{"compound": "Y6In2N", "space_group": "#225", "method": "DFT-PBEsol", "remark": "doubtful", "DOS within ~0.2 eV of EF [states/eV per atom]": 0.678}